Crystal  System  Theory  Remark  out-of-plane polarization at the film center normalized to the bulk value [%]
a shorted capacitor of polar (Pca21) Hf0.5Zr0.5O2 (001) between W(110) electrodes  8 cation planes thick, ordered alloy, bcc W strained to fit the film, abrupt single-domain model, polarization counted from cubic fluorite, with Ti in place of all the outermost cations at its top interface, polarized toward the top interface  r²SCAN+rVV10  not checked against measurements  109
P4mm BaTiO3(001) ferroelectric capacitor with RuO2-terminated SrRuO3(001) top and bottom electrodes in short circuit  17 cation planes thick, ending in BaO, cubic perovskite SrRuO3 strained to fit the film, abrupt single-domain model, with Ca in place of all the outermost cations at its top interface, polarized away from the top interface  r²SCAN+rVV10  not checked against measurements; a band edge is near the Fermi level in r2SCAN+rVV10, so carriers may spill into the film  64
capacitor at V = 0 (film: wurtzite Al0.67Sc0.33N (0001), both electrodes: TiC (111) with Ti termination)  8 cation planes thick, ordered alloy with zigzag chains of the rarer cation, rock-salt TiC strained to fit the film, abrupt single-domain model  r²SCAN+rVV10  not checked against measurements; the electrode is strained by up to 7.1%; a band edge is near the Fermi level in r2SCAN+rVV10, so carriers may spill into the film  98
a shorted capacitor of polar (Pca21) ZrO2 (111) between N-ended WN(0001) electrodes  6 cation planes thick, NiAs-type WN strained to fit the film, abrupt single-domain model, polarization counted from cubic fluorite  r²SCAN+rVV10  not checked against measurements; an electrode reconstructed  53
capacitor at V = 0 (film: wurtzite AlN (0001), both electrodes: TiN (111) with Ti termination)  16 cation planes thick, rock-salt TiN strained to fit the film, abrupt single-domain model  r²SCAN+rVV10  not checked against measurements  100
capacitor at V = 0 (film: wurtzite AlN (0001), both electrodes: NiSi2 (001) with Ni termination)  8 cation planes thick, fluorite-type NiSi2 strained to fit the film, abrupt single-domain model  r²SCAN+rVV10  not checked against measurements; an electrode reconstructed  98
(001)-oriented polar orthorhombic Hf0.5Zr0.5O2 (space group Pca2_1) between short-circuited titanium-terminated TiN(111) electrodes  8 cation planes thick, ordered alloy, rock-salt TiN strained to fit the film, abrupt single-domain model, polarization counted from cubic fluorite, with 1/2 O removed for each outermost cation at its top interface, polarized away from the top interface  r²SCAN+rVV10  not checked against measurements; the film became distorted at an interface  87
capacitor at V = 0 (film: wurtzite AlN (0001), both electrodes: NbN (111) with Nb termination)  8 cation planes thick, rock-salt NbN strained to fit the film, abrupt single-domain model  r²SCAN+rVV10  not checked against measurements; an electrode reconstructed  99
Pt(111)/wz-Al0.67Sc0.33N(0001)/Pt(111) heterostructure under short-circuit conditions  8 cation planes thick, ordered alloy with zigzag chains of the rarer cation, fcc Pt strained to fit the film, abrupt single-domain model, with 1/3 H added for each outermost cation at its top interface, polarized away from the top interface  r²SCAN+rVV10  not checked against measurements  102
a shorted capacitor of wurtzite Al0.67Sc0.33N (0001) between Al(111) electrodes  16 cation planes thick, ordered alloy with zigzag chains of the rarer cation, fcc Al strained to fit the film, abrupt single-domain model  r²SCAN+rVV10  not checked against measurements; an electrode reconstructed  101
short-circuited Ir/o-Hf0.5Zr0.5O2/Ir heterostructure (polar Pca2_1 phase, all layers (111)-oriented)  4 cation planes thick, ordered alloy, fcc Ir strained to fit the film, abrupt single-domain model, polarization counted from cubic fluorite  r²SCAN+rVV10  not checked against measurements; rough, as the film has no bulk-like middle  109
(001)-oriented ferroelectric KNbO3 film (P4mm) sandwiched between short-circuited VN(001) electrodes  17 cation planes thick, ending in NbO2, rock-salt VN strained to fit the film, abrupt single-domain model  r²SCAN+rVV10  not checked against measurements; carriers spilled into the film in r2SCAN+rVV10, so barriers and fields reflect a pinned band edge, not the interface  94
a shorted capacitor of wurtzite AlN (0001) between Pt(111) electrodes  12 cation planes thick, fcc Pt strained to fit the film, abrupt single-domain model  r²SCAN+rVV10  not checked against measurements; an electrode reconstructed  100
P4mm PbZr0.5Ti0.5O3(001) ferroelectric capacitor with NbO2-terminated SrNbO3(001) top and bottom electrodes in short circuit  17 cation planes thick, ending in PbO, ordered alloy, cubic perovskite SrNbO3 strained to fit the film, abrupt single-domain model  r²SCAN+rVV10  not checked against measurements; carriers spilled into the film in r2SCAN+rVV10, so barriers and fields reflect a pinned band edge, not the interface  95
wurtzite-phase GaN (0001) layer between two grounded N-terminated WN (0001) contacts  8 cation planes thick, NiAs-type WN strained to fit the film, abrupt single-domain model  r²SCAN+rVV10  not checked against measurements; an electrode reconstructed  100
P4mm PbZr0.5Ti0.5O3(001) ferroelectric capacitor with SrO-terminated SrMoO3(001) top and bottom electrodes in short circuit  17 cation planes thick, ending in (Zr,Ti)O2, ordered alloy, cubic perovskite SrMoO3 strained to fit the film, abrupt single-domain model  r²SCAN+rVV10  not checked against measurements; carriers spilled into the film in r2SCAN+rVV10, so barriers and fields reflect a pinned band edge, not the interface  83